Calculations on Cd₄S₃Te (#8) (-1% strain applied along the [100] axis) with HSE06 yield a volume per atom of 28 A^3/atom.